Crystal  Symmetry  System  Functional  Result
Fe5GaAl4  P4/mmm  (110) surface, 6.0 Å film  PBEsol+DMFT  largest lasting moment of a d shell in the paramagnet 1.449 μB; largest instantaneous moment of a d shell 2.120 μB; mass enhancement of the quasiparticles 2.869
Cs<sub>2</sub>Fe<sub>2</sub>IBr<sub>5</sub>  Cm, No. 8  -  PBEsol+DMFT  largest lasting moment of a d shell in the paramagnet 3.827 μB; largest instantaneous moment of a d shell 3.852 μB
Zr<sub>2</sub>Co<sub>12</sub>P<sub>7</sub>  P-6, No. 174  boron incorporated on the phosphorus sublattice (site 1 of 3), on 1 of 14 sublattice sites  PBEsol+DMFT  largest lasting moment of a d shell in the paramagnet 0.453 μB; largest instantaneous moment of a d shell 1.458 μB
Ta3WRu2  P4/mmm  (101) surface, 6.0 Å film  PBEsol+DMFT  largest lasting moment of a d shell in the paramagnet 0.088 μB; largest instantaneous moment of a d shell 1.510 μB; mass enhancement of the quasiparticles 1.046
Co<sub>4</sub>NiSi<sub>5</sub>  P4/m, No. 83  -  PBEsol+DMFT  largest lasting moment of a d shell in the paramagnet 0.151 μB; largest instantaneous moment of a d shell 1.304 μB
Heusler MnCo<sub>2</sub>Ge  -  magnesium incorporated on the germanium sublattice, on 1 of 8 sublattice sites  PBEsol+DMFT  largest lasting moment of a d shell in the paramagnet 3.359 μB; largest instantaneous moment of a d shell 3.546 μB
Cs2KNiF6  Fm-3m  Rb substituting for Cs, 1 in 8  PBEsol+DMFT  largest lasting moment of a d shell in the paramagnet 2.817 μB; largest instantaneous moment of a d shell 2.845 μB
IrCo<sub>6</sub>Pt  P-6m2, No. 187  neutral missing cobalt atom (site 1 of 2), 24-atom supercell  PBEsol+DMFT  largest lasting moment of a d shell in the paramagnet 0.982 μB; largest instantaneous moment of a d shell 1.705 μB
VMo2NbSe8  P-6m2  -  PBEsol+DMFT  largest lasting moment of a d shell in the paramagnet 0.692 μB; largest instantaneous moment of a d shell 1.918 μB
(100) SrRhBi surface  P2<sub>1</sub>/m, No. 11  thickness t = 10.9 Å  PBEsol+DMFT  largest lasting moment of a d shell in the paramagnet 0.050 μB; largest instantaneous moment of a d shell 1.097 μB; mass enhancement of the quasiparticles 1.089
RuPt5  Amm2  -  PBEsol+DMFT  largest lasting moment of a d shell in the paramagnet 0.538 μB; largest instantaneous moment of a d shell 1.696 μB; mass enhancement of the quasiparticles 1.145
ZnIn<sub>2</sub>S<sub>2</sub>Se<sub>2</sub>  P1, No. 1  nickel incorporated on the zinc sublattice, on 1 of 5 sublattice sites  PBEsol+DMFT  largest lasting moment of a d shell in the paramagnet 1.842 μB; largest instantaneous moment of a d shell 1.901 μB
ZrTiSn<sub>2</sub>S<sub>8</sub>  P2/m, No. 10  phosphorus incorporated on the sulfur sublattice (next to 2 Sn and 1 Ti), on 1 of 16 sublattice sites  PBEsol+DMFT  largest lasting moment of a d shell in the paramagnet 0.031 μB; largest instantaneous moment of a d shell 1.437 μB
(100) PtNi<sub>8</sub> surface  I4/mmm, No. 139  thickness t = 3.7 Å  PBEsol+DMFT  largest lasting moment of a d shell in the paramagnet 0.676 μB; largest instantaneous moment of a d shell 1.044 μB; mass enhancement of the quasiparticles 3.835
(001) Fe<sub>2</sub>Ge surface  I4/mmm, No. 139  thickness t = 11.6 Å  PBEsol+DMFT  largest lasting moment of a d shell in the paramagnet 1.954 μB; largest instantaneous moment of a d shell 2.397 μB
TiCu<sub>3</sub>  Pm-3m, No. 221  -  PBEsol+DMFT  largest lasting moment of a d shell in the paramagnet 0.803 μB; largest instantaneous moment of a d shell 1.797 μB; mass enhancement of the quasiparticles 1.455
Ca<sub>2</sub>MnPd<sub>9</sub>  P4/mmm, No. 123  neutral missing palladium atom (site 2 of 4), 24-atom supercell  PBEsol+DMFT  largest lasting moment of a d shell in the paramagnet 4.059 μB; largest instantaneous moment of a d shell 4.132 μB
(11-20) WTiSiC<sub>3</sub> surface  P3m1, No. 156  thickness t = 4.7 Å  PBEsol+DMFT  largest lasting moment of a d shell in the paramagnet 0.056 μB; largest instantaneous moment of a d shell 1.496 μB
(10-10) NbCo<sub>2</sub> surface  P6<sub>3</sub>/mmc, No. 194  thickness t = 4.1 Å  PBEsol+DMFT  largest lasting moment of a d shell in the paramagnet 0.480 μB; largest instantaneous moment of a d shell 1.771 μB; mass enhancement of the quasiparticles 1.602
Rh<sub>2</sub>CuSi  Fm-3m, No. 225  -  PBEsol+DMFT  largest lasting moment of a d shell in the paramagnet 0.052 μB; largest instantaneous moment of a d shell 1.156 μB
Cr5Te6Se2  C2/m  -  PBEsol+DMFT  largest lasting moment of a d shell in the paramagnet 3.381 μB; largest instantaneous moment of a d shell 3.606 μB
WCo  R-3m  -  PBEsol+DMFT  largest lasting moment of a d shell in the paramagnet 0.413 μB; largest instantaneous moment of a d shell 1.542 μB; mass enhancement of the quasiparticles 1.581
MnPd<sub>5</sub>Si  P4/mmm, No. 123  neutral manganese-on-silicon antisite defect, 28-atom supercell  PBEsol+DMFT  largest lasting moment of a d shell in the paramagnet 4.120 μB; largest instantaneous moment of a d shell 4.199 μB
CaCuO<sub>2</sub>  Cmcm, No. 63  -  PBEsol+DMFT  largest lasting moment of a d shell in the paramagnet 0.794 μB; largest instantaneous moment of a d shell 0.921 μB
α-MnS  Fm-3m  -  PBEsol+DMFT  largest lasting moment of a d shell in the paramagnet 4.540 μB; largest instantaneous moment of a d shell 4.580 μB
Ni<sub>2</sub>Ge  P6<sub>3</sub>/mmc, No. 194  gallium incorporated on the germanium sublattice, on 1 of 12 sublattice sites  PBEsol+DMFT  largest lasting moment of a d shell in the paramagnet 0.087 μB; largest instantaneous moment of a d shell 0.999 μB
NbV<sub>2</sub>Ga<sub>2</sub>  C2/m, No. 12  -  PBEsol+DMFT  largest lasting moment of a d shell in the paramagnet 0.213 μB; largest instantaneous moment of a d shell 1.905 μB; mass enhancement of the quasiparticles 1.264
Ti<sub>3</sub>Ga<sub>2</sub>O  P4<sub>1</sub>32, No. 213  lead incorporated on the gallium sublattice, on 1 of 8 sublattice sites  PBEsol+DMFT  largest lasting moment of a d shell in the paramagnet 0.122 μB; largest instantaneous moment of a d shell 1.598 μB
BaV<sub>2</sub>MoO<sub>8</sub>  C2/m, No. 12  -  PBEsol+DMFT  largest lasting moment of a d shell in the paramagnet 1.275 μB; largest instantaneous moment of a d shell 1.904 μB
TiAlIr<sub>2</sub>Co<sub>8</sub>  P-4m2, No. 115  -  PBEsol+DMFT  largest lasting moment of a d shell in the paramagnet 0.702 μB; largest instantaneous moment of a d shell 1.597 μB; mass enhancement of the quasiparticles 1.938
MnFe<sub>2</sub>Ge<sub>3</sub>  Cmmm, No. 65  -  PBEsol+DMFT  largest lasting moment of a d shell in the paramagnet 2.262 μB; largest instantaneous moment of a d shell 2.762 μB
MnNi2Zn  I4/mmm  (100) surface, 3.7 Å film  PBEsol+DMFT  largest lasting moment of a d shell in the paramagnet 3.812 μB; largest instantaneous moment of a d shell 3.901 μB